Calculated properties

WMoS₃Se (C2/m), 2D slab, 1-layer by SCAN+rVV10 (remark: doubtful) => valence band maximum below the vacuum level 5.7 eV
strontium tin oxide Sr₂SnO₄ (Cmce), (110) face, film 10.4 angstroms in thickness by HISS => valence band maximum below the vacuum level 6.6 eV
Zn₅SSe₃Te(112̄0) (R3m), film 6.0 angstroms in thickness by GGA-PBEsol => valence band maximum below the vacuum level 5.6 eV
InAl₂NP₂(100) (I4̄m2), film 5.6 angstroms in thickness by r²SCAN => valence band maximum below the vacuum level 4.8 eV